crystal  space group  case  method  remark  result
surface reaction AlHI* → AlI* + H* over θ-CuAl2(101) (Al/Cu termination)  -  -  rev-vdW-DF2  the saddle has no imaginary mode on a rigid slab  Al-H distance in the transition state (breaking bond) 1.89 Å; net Bader charge on the adsorbate in the transition state -0.21 e; zero-point correction to the forward barrier -0.03 eV
non-crystalline Al2O3 carrying 7.2 OH per nm² of surface  -  C atom (bonded to 2 H, C and P) of intact adsorbed BuPO3H2, at a coverage of 0.45/nm²  HSE06 ΔSCF on r2SCAN+rVV10 geometries  its lab check passed, but had no case like this; one small patch, and a learned potential made the glass; the surface is metastable, as it has a lower form  core-level C 1s binding energy (from the vacuum level of the adsorbate-free surface, calibrated to one measured line) 290.77 eV
reaction AlH3(N(CH3)3)* → AlH3* + N(CH3)3* on Al/Ni-terminated NiAl(110) precovered with 2.4 dmap per nm²  -  1.64 nm² cell, dmap: 1-dimethylamino-2-propoxide  harmonic transition-state theory on rev-vdW-DF2  this method missed its lab check on clean surfaces' barriers; the layer has a lower arrangement that the search missed; the barrier may be far too high, as the path may not begin at the reactant's lowest pose; any barrier to entering the layer is left out; may be too fast, as any rise to the separated fragments isn't counted  log10 of the reaction probability per collision from the gas (300 °C, if the layer doesn't block it) -0.1
interstitial oxygen near the interface between amorphous SiO2 and the underlying amorphous InGaZnO4  -  in a-InGaZnO4, 5.7 Å from interface 1, bonded to 1 In, 1 O and 1 Zn for q = +2, to 2 Ga, 1 In and 1 Zn for q = -2  HSE06  one site in one model; includes a wider rearrangement of the stack; the defect moves or rebonds away from this site; not converged with the cell's size; its depth differs with its charge; this method missed its lab check  effective correlation energy U (charge -1) -0.99 eV
amorphous Ga-Zn-O with Ga:Zn = 2:1  -  Ga atom (bonded to 4 O; 1.89 Å from the defect) at an O vacancy (charge +2; the missing O was bonded to 3 Ga; nearest metals Ga at 1.9 Å, Ga at 1.9 Å, Ga at 2.1 Å, Ga at 3.2 Å and Zn at 3.5 Å)  r²SCAN  not checked against measurements; a learned potential made the glass; includes a lasting rearrangement of the glass; without the cell's charged background, about 0.2 eV higher per unit of positive charge; with the core hole its sign may differ  initial-state Ga 1s binding-energy shift (relative to its element's mean in the defect-free film) 0.40 eV; initial-state Ga 1s binding-energy shift (relative to the same atom without the defect) 0.13 eV
3C-silicon carbide  -  interstitial cobalt (Co(i)) diffusion, path: the lowest for long-range travel, charge +1  HSE06  not checked against measurements  lowest principal value of the saddle's elastic dipole less the ground state's orientation average (positive if it expands the crystal) -5.5 eV; middle principal value of the saddle's elastic dipole less the ground state's orientation average (positive if it expands the crystal) 4.8 eV; highest principal value of the saddle's elastic dipole less the ground state's orientation average (positive if it expands the crystal) 15.2 eV
SnO2 (P42/mnm) at a substitutional Br doping level of 5.7×10²⁰/cm³ (1.04% of O positions)  -  neutral dopants in a periodic supercell, undoped r2SCAN lattice parameters, C2v site symmetry, without SOC  r²SCAN  the same calculation in HSE06 missed its lab check; another form is close in energy, and other methods may prefer it  rise of the absorption edge (undoped host with as many electrons in rigid bands) 1.027 eV; optical effective mass (undoped host with as many electrons in rigid bands) 0.344 m_e; unscreened plasma energy (undoped host with as many electrons in rigid bands) 1.52 eV
pristine am-InGaZnO4 surface  -  surface Ga atom (bonded to 3 O, and to N of the adsorbate; 2.6 Å below the adsorbate-free surface's top heavy atom) beside the adsorbed product of the step Hf(NMe2)3* → Hf(NMe2)2* + NMe2* (earlier: Hf(NMe2)4 dissociates at its bond to NMe2), at a coverage of 0.86/nm²  r2SCAN ΔSCF on r2SCAN+rVV10 geometries  its lab check passed, but had no case like this; one small patch, and a learned potential made the glass; its calibration, in a metal, may not carry over; the product may have lower forms  core-level Ga 2p3/2 binding energy (from the vacuum level of the adsorbate-free surface, calibrated to one measured line) 1123.25 eV
silanol-terminated SiO2(101) in the α-cristobalite structure, αOH = 4.9 OH/nm² (single silanols only)  -  reaction O-Ni(iPr-amd)* + H2 → O-NiH* + HiPr-amd (co-reactant's ligand exchange; following O-H* + Ni(iPr-amd)2 → O-Ni(iPr-amd)* + HiPr-amd; the grafted Ni is bonded to one O and one OH of the surface; iPr-amd = N,N'-diisopropylacetamidinato), 1.63 nm² supercell  r2SCAN+rVV10  the reference surface isn't in its lowest form; the reference surface relaxed to a lower form; the saddle may be that of another motion  Bader charge of the reacting Ni atom at the transition state 1.08 e
elementary step Rh(acac)(CO)2* → Rh(CH3C(O)CHC(CH2)O)(CO)2* + H* on CH3-precovered Rh(111) (6.4 CH3/nm²)  -  1.57 nm² cell, acac: acetylacetonate  RPBE//rev-vdW-DF2  the barrier may be too high, as the path starts above the reactants' lowest state; any barrier to entering the layer is left out  energy of the transition state relative to the gas-phase reactant 2.11 eV
interstitial Ca in amorphous La2O3  -  charge state +2, averaged over cells  r2SCAN+rVV10 on r2SCAN geometries  not checked against measurements; a learned potential made the glass; a lower path may be missing  barrier to migrate 10 Å from its lowest site 4.53 eV
Cr at the coincidence-site interface formed by Mo(110) and 3C-SiC(111) with Si termination  -  substitutional solute on the Mo sublattice at 1.0 Å from the interfacial plane, 0.84 nm² per solute, 6:5 supercell matching, rotation 19.5°, in-plane strain in SiC of 2.3% and 0.2%  r²SCAN  not checked against measurements; an idealized interface, with no sites tried inside the SiC  segregation energy from a substitutional site in bulk Mo (negative if bound) -0.16 eV
a-InGaZnO (In:Ga:Zn = 5:1:6)  -  O atom (bonded to 1 In, 1 Ga and 1 Zn at 1.82 to 2.10 Å), melt-quench model no. 6, without defects  r2SCAN with semicore states  such values missed their lab check; a learned potential made the glass  quadrupole coupling C_Q of ¹⁷O 5.32 MHz
beta-Si3N4  P63/m  C on Si's site next to Ti on Si's site, charge +1, spin 1/2, about C1 symmetry  HSE06  -  net spin on all the C atoms 0.00 electrons; net spin on all the N atoms 0.98 electrons; net spin on all the Si atoms 0.02 electrons; net spin on all the Ti atoms 0.00 electrons
Al/V co-substituted Pca2₁ HfO2 (Al on 9.38% of cation sites, V on 9.38% of cation sites)  -  no applied stress, random alloy modelled by one Hf26Al3V3O64 SQS, single-domain, axis convention: 1 the longest axis, 3 parallel to P on the fluorite-referenced branch  r2SCAN+rVV10  not checked against measurements; functionals disagree widely  piezoelectric constant d33 1.7 pm/V; piezoelectric constant d33,f of a clamped film (along c) -3.38 pm/V
gaseous Al(CH3)Cl2  -  10 Pa in N2 diluent (100 Pa)  unimolecular rate theory on CCSD(T)//PBE0-D3(BJ)  the same calculation in ωB97M-V missed its lab check on main-group rates  log10 of an upper bound on the total one-step unimolecular decomposition rate in s⁻¹ (100 °C) -31.2
a-InGaZnO (In:Ga:Zn = 1:2:1)  -  O atom (bonded to 1 In and 2 Ga; 3.61 Å from the defect) at interstitial H (charge +1; as a hydroxyl; nearest metals Ga at 2.4 Å, Ga at 2.8 Å, Ga at 2.8 Å, Zn at 2.8 Å and Ga at 2.9 Å)  HSE06 on r2SCAN geometries  such values missed their lab check; a learned potential made the glass; includes a lasting rearrangement of the glass  quadrupole coupling C_Q of ¹⁷O 6.02 MHz
substitutional W on the Sc sublattice at the Al3Sc(111)/bilayer graphene coincidence interface  -  1 solute atom/0.87 nm², supercell matching 3:16 surface cells, rotation θ = 30°, ε(graphene) = 1.8%, 1.8%  RPBE+D4  the same calculation in r2SCAN missed its lab check; an idealized interface, with no sites tried inside the graphene  Rice-Wang change in the work of separation per solute atom (negative if embrittling) (solute on the Al3Sc fracture surface) 0.07 eV
a-InGaZnO (In:Ga:Zn = 1:1:2)  -  Ga atom (bonded to 4 O; 2.74 Å from the defect) at interstitial H (charge -1; as a hydroxyl; nearest metals Zn at 2.5 Å, Zn at 2.6 Å, Ga at 2.7 Å, In at 2.9 Å and Zn at 3.0 Å)  r²SCAN  not checked against measurements; a learned potential made the glass; metals trap two of the electrons, and in HSE06 such forms are almost never as stable as charge +1; includes a lasting rearrangement of the glass; without the cell's charged background, about 0.2 eV higher per unit of positive charge; with the core hole its sign may differ  initial-state Ga 1s binding-energy shift (relative to its element's mean in the defect-free film) 0.01 eV; initial-state Ga 1s binding-energy shift (relative to the same atom without the defect) 0.12 eV
dissociation of adsorbed Zn(C2H5)2Br into adsorbed Zn(C2H5)2 and Br on W(110)  -  -  harmonic transition-state theory on RPBE//rev-vdW-DF2  only an estimate, as no saddle converged; a reactant or product has no intact minimum  log10 of the backward rate constant in s⁻¹ (300 °C, per site at unit coverages) -5.9
decomposition of adsorbed MoBr3 to adsorbed MoBr2 and adsorbed Br on silicon-terminated Mo3Si(110) with 17.7 preadsorbed silicon atoms per square nanometer  -  supercell area of 1.35 nm²  harmonic transition-state theory on rev-vdW-DF2  this method missed its lab check on clean surfaces' barriers; the surface itself rearranges; an adsorbed state may be short-lived; the search may have missed a lower arrangement of the layer  log10 of the forward rate constant in s⁻¹ (200 °C) 10.7; log10 of the forward rate constant in s⁻¹ (300 °C) 11.0; log10 of the forward rate constant in s⁻¹ (400 °C) 11.2
adsorbed Pt monomer on compressively strained Ag(111) (3%, biaxial)  -  -  r2SCAN+rVV10  not checked against measurements  hopping diffusion barrier in the easiest direction 0.050 eV
α-MoO3  Pnma  B on Mo's site  HSE06  -  distance from the B atom to its nearest neighbour, O (charge -1) 1.31 Å; displacement of the B atom from the lattice site (charge -1) 0.74 Å; distance from the B atom to its nearest neighbour, O (charge -3) 1.24 Å; displacement of the B atom from the lattice site (charge -3) 1.13 Å
a-InGaZnO (In:Ga:Zn = 2:3:1)  -  Ga atom (bonded to 5 O; 3.38 Å from the defect) at an O vacancy holding two H (charge 0; as two H on metals; the missing O was bonded to 1 In, 2 Ga and 1 Zn; nearest metals Ga at 2.0 Å, Ga at 2.2 Å, In at 2.3 Å, Zn at 2.8 Å and Ga at 3.4 Å)  r²SCAN  not checked against measurements; a learned potential made the glass; with the core hole its sign may differ  initial-state Ga 1s binding-energy shift (relative to its element's mean in the defect-free film) 0.02 eV; initial-state Ga 1s binding-energy shift (relative to the same atom without the defect) -0.18 eV